Crystal & Space group & System & Theory & Remark & Formation energy E_f [eV] \\
\hline
HfTi3CN3 & P4/mmm, No. 123 & neutral point defect V_{Hf}, 32-atom cell, from the pure elements & PET-OMAD-S (machine-learned potential) & - & 5.22 \\
ordered Sn0.125Ge0.625Si0.25 & P3m1, No. 156 & neutral point defect Si_{Ge} (site 5 of 5), 32-atom cell, from the pure elements & PBEsol & doubtful: it includes the strain energy of another functional's geometry & 0.14 \\
NbYBe2Si2 & P-3m1, No. 164 & neutral point defect V_{Be}, 24-atom cell, from the pure elements & PET-OMat-S (machine-learned potential) & - & 0.91 \\
ReMo3S7Te & P3m1, No. 156 & neutral point defect Re_{Mo} (site 1 of 3), 36-atom cell, from the pure elements & r2SCAN+rVV10 & - & 1.94 \\
ordered W0.375Mo0.625N & Pm, No. 6 & neutral point defect W_{Mo} (site 2 of 5), 32-atom cell, from the pure elements & LDA & - & 0.53 \\
Al2GaPAs2 & Imm2, No. 44 & neutral point defect V_{As}, 30-atom cell, from the pure elements & PBE+D3 & doubtful: it includes the strain energy of another functional's geometry & 3.96 \\
PbLi3 & Fm-3m, No. 225 & neutral point defect V_{Li} (next to 8 Li), 32-atom cell, Pb-rich & PBEsol & - & 0.66 \\
Ga5InP6 & P1, No. 1 & neutral point defect V_{P} (site 5 of 6), 24-atom cell, from the pure elements & PBE & - & 2.20 \\
NiCo2FeB4 & Amm2, No. 38 & neutral point defect V_{B} (next to 2 B, 3 Co, 2 Fe and 2 Ni), 24-atom cell, from the pure elements & r2SCAN & doubtful & 1.16 \\
GeSi3 & P3m1 & neutral Si vacancy (next to 3 Ge and 1 Si), 36-atom cell, Ge-rich & rSCAN & doubtful: it includes the strain energy of another functional's geometry & 2.84 \\
GaSc6Te2 & P-62m, No. 189 & neutral point defect V_{Te}, 27-atom cell, from the pure elements & PBE & doubtful: it includes the strain energy of another functional's geometry & 3.90 \\
rutile titanium(IV) oxide & P42/mnm, No. 136 & neutral point defect V_{O}, 24-atom cell, O-rich & MACE-MPA-0 (machine-learned potential) & - & 4.58 \\
CsRb3H4 & Pm-3m & neutral Cs-on-Rb antisite, 32-atom cell, from the pure elements & PBE+D3 & doubtful: it includes the strain energy of another functional's geometry & 0.05 \\
NbTaO5 & Pm, No. 6 & neutral point defect Nb_{Ta}, 28-atom cell, from the pure elements & r2SCAN & - & 0.75 \\
Mo2W2SeTe7 & P3m1, No. 156 & neutral point defect V_{Mo} (site 2 of 2), 36-atom cell, from the pure elements & SevenNet-l3i5 (machine-learned potential) & doubtful: it includes the strain energy of another functional's geometry & 1.84 \\
Al6Ag & C2/m, No. 12 & neutral point defect V_{Ag}, 28-atom cell, Al-rich & PBEsol & - & 0.83 \\